PtSe₂Te₂Ti (space group Cm) was studied in r²SCAN+rVV10, where its V/N equals 24 A^3/atom.